First-principles data

1. the aqueous equilibrium [Ru(NH2OH)(H2O)5]²⁺ + NH2OH ⇌ [Ru(NH2OH)2(H2O)4]²⁺ + H2O, ligand, in any protonation state: hydroxylamine: LC-ωPBE-D3(BJ)/SMD//B3LYP-D4 with no outer waters (remark: the same calculation in ωB97M-V/SMD missed its lab check; the method's mean absolute error on like measurements is 8.8 log units) log10 of the binding constant at 25 °C 9.0
2. dissociation of adsorbed CH3CH(CH3)CH3 into adsorbed CH3C(CH3)CH3 and H on the N/Ti-terminated TiN(100) surface: r2SCAN+rVV10//rev-vdW-DF2 (remark: the same calculation in rev-vdW-DF2 missed its lab check) activation barrier from the adsorbed reactant 1.53 eV, energy of the transition state relative to the gas-phase reactant 1.04 eV
3. aqueous-phase H3PO4-mediated hydrolysis of the Si–N linkage in hydrogen-rich nitride or polysilazane modeled as the SiH(NH2)2-NHSiH3 cluster, associative pathway, 3 additional explicit waters, etchant concentration 1 mol/L: PBE0-D3(BJ)/SMD//B3LYP-D4 (remark: this method missed its lab check; the change with temperature is unreliable; probably overstates the barrier, as another protonated group would leave first; ωB97M-V's Si-N barriers are far below those from measured etch rates) log10 of the Eyring rate per bond in s⁻¹ (80 °C, 1 mol/L of etchant) 3.6, log10 of the Eyring rate per bond in s⁻¹ (160 °C, 1 mol/L of etchant) 5.2
4. a-SiO2 with an OH site density of 4.1 sites/nm², reaction O-H* + MoF6 → O-MoF5* + HF at a full inhibitor layer of ethanol (bound by EtOH + OH* → C2H5O* + H2O; 3.4 per nm²), less one molecule per cell,, 1.45 nm² surface unit cell, gas-phase pressure of 10 Pa: transition-state theory on rev-vdW-DF2//r2SCAN+rVV10 (remark: not checked against measurements; one patch of a glass that a learned potential made; the slab has a lower form; with estimated vibrations) log10 of the net rate per site in s⁻¹, ignoring competing reactions (250 °C) -5.0, log10 of the net rate per site in s⁻¹, ignoring competing reactions (400 °C) -4.1, log10 of the net rate per site in s⁻¹, ignoring competing reactions (550 °C) -3.5
5. heavily doped InGaZnO4 (R3m) in which 3.1×10²¹ zirconium atoms per cm³ replace 25% of the gallium atoms, Ga/Zn layer-ordered crystal, periodic neutral dopants, pristine r2SCAN cell, no SOC: TASK on r2SCAN geometries (remark: the same calculation in HSE06 missed its lab check) optical effective mass of the electrons 0.634 m_e, unscreened plasma energy 2.58 eV
6. niobium nickel boride (NbNiB) (Cmcm), r2SCAN-optimized geometry with lattice parameters c < a < b: r2SCAN ballistic conductance per area (across the (111) plane) 0.522 ×10¹⁵ S/m²
7. product adduct in the gas-phase ligand-exchange reaction of NbF5 with AlH(CH3)2 to give NbHF4 and Al(CH3)2F, multiplicity: singlet: r2SCAN-D4//ωB97X-D3(BJ) (remark: not checked against measurements) enthalpy at 298 K relative to the separated reactants -145.4 kJ/mol
8. substitutional hydrogen on an oxygen site, H_O, in amorphous indium gallium zinc oxide (In:Ga:Zn = 4:2:3), per-site values, averaged: r2SCAN (remark: a learned potential made the glass; not checked against measurements; in r2SCAN it would probably ionise first at some sites) lowest single-hop barrier (charge +1, from H on metal to a hydroxyl) 1.13 eV, lowest single-hop barrier (charge +1, H moves among the metals) 1.74 eV
9. bismuth copper sulfide (Bi7Cu4S12) (C2/m), r2SCAN-relaxed structure, b < c < a: r2SCAN + spin-orbit coupling + Boltzmann transport with a constant relaxation time (remark: the same calculation in r2SCAN missed its lab check on Hall coefficients for a constant mean free path; a component's sign depends on the scattering that is assumed; so anisotropic that a polycrystal's value can lie far from the mean) ordinary weak-field Hall coefficient at 295 K (negative if electron-like) (averaged over directions) -22.2 ×10⁻¹⁰ m³/C
10. Si(111), with one H on each top Si atom, etch step H(g) → H (on the site's own Si), with the surface's Si-Si (the named bond) parted, which frees SiH2(OH)2 (the first reaction of H• near the Si-Si back bond of (*Si)SiH(OH)2), 1.15 nm² cell: r2SCAN+rVV10 zero-point correction to the activation barrier (from the adsorbed state) 0.05 eV, zero-point correction to the transition-state energy (relative to the separated reactants) 0.06 eV, zero-point correction to the adsorption energy before reaction 0.01 eV
11. hydroxylated α-Al2O3(0001) slab bearing 15.3 bridging OH per square nanometer of surface, band of the O-H stretch of hydrogen-bonded OH bonded to two Al (the lower in wavenumber of 2 such; one mode per cell) at the reacting site after the step O-H* + O-MoF5* → (O)2MoF4* + HF (earlier: MoF6 binds at O-H and loses F as HF), 1.4 nm² surface cell: PBEsol (remark: such values missed their lab check in r2SCAN+rVV10; the product may have lower forms) harmonic wavenumber 3354 cm-1
12. CHCC(O)CCHCHC adsorbed on Ir(111): rev-vdW-DF2 shortest bond from adsorbate C to surface Ir 1.99 Å, longest C-C bond length within the adsorbate 1.50 Å, C-O bond length within the adsorbate 1.22 Å
13. the aqueous conversion of [VO2(C4H6O6)(H2O)3]⁺ (distorted octahedral, singlet, ligand bound by 1 carboxyl O, protonated at alcohol O ×2 and carboxyl O ×2) to [VO(C4H5O6)(OH)(H2O)2]⁺ (octahedral, singlet, ligand bound by 1 alcohol O and 1 carboxyl O, protonated at alcohol O and carboxyl O ×2), balanced by liquid water; ligand, in any protonation state: L-tartrate: PBE0-D3(BJ)/SMD//B3LYP-D4 with no outer waters (remark: not checked against measurements) standard Gibbs energy change at 25 °C -20.3 kJ/mol
14. wurtzite GaN with Be on 8.33% of the cation sites and O on 8.33% of the anion sites, stress-free, one quasi-random Ga44Be4N44O4 cell, uniform polarization reversal through the layered hexagonal structure: r2SCAN+rVV10 (remark: this method missed its lab check; real films switch at far lower fields) intrinsic coercive field from the path's steepest slope (forward) 35.8 MV/cm, intrinsic coercive field from the path's steepest slope (backward) 36.1 MV/cm
15. Hf0.5Zr0.5O2 (Pca2₁) doped with Ce at 6.25% of the cation sublattice, (001)-oriented film at -2% biaxial strain, single Hf15Zr15Ce2O64 special quasirandom structure: r2SCAN (remark: not checked against measurements) lattice constant a 5.180 Å, lattice constant b 4.977 Å, lattice constant c 5.175 Å
16. zinc telluride (ZnTe) (F-43m), glide on (111) with slip vector 1/2[1-10], shuffle-set slip, εzz = −3% (z along the slip-plane normal), with the work term for the corresponding constant stress: PBEsol on r2SCAN geometries (remark: not checked against measurements) unstable stacking fault energy (relaxed only along the normal) 719 mJ/m²